DFT results

SiO2(101) (α-cristobalite, 4.9 single silanols/nm²), band of the antisymmetric B-O stretch of OH bonded to B (one mode per cell) at the reacting site before the step B-O-H* + Hf(NMe2)4 → B-O-Hf(NMe2)3* + HNMe2 (earlier: BCl3 binds at O-H and loses Cl as HCl, then H2O replaces the grafted group's Cl with OH, releasing HCl (twice)), 1.6 nm² cell / rev-vdW-DF2 (remark: not checked against measurements) / infrared intensity per cell for polarization perpendicular to the surface 7.9 km/mol